Simulation summary

r²SCAN gives Cu at the Σ7 (321)[-111] symmetric tilt grain boundary in bcc Mo (most stable interstitial site, solute coverage of 1 atom per 0.93 nm²) (remark: this method missed its lab check) a solute binding energy relative to a substitutional site in bulk Mo, negative if bound of -0.15 eV.

r²SCAN predicts that ruthenium at the coincidence-lattice interface between the (001) faces of Mo and TiN (on the most loosely packed Mo site, 0.79 nm²/solute, 8:9 matched surface cells, rotated 45°, TiN strained by -0.7%/-0.7%) (remark: not checked against measurements; an idealized interface, with no sites tried inside the TiN) has a solute binding energy relative to a substitutional site in bulk Mo, negative if bound of 0.07 eV.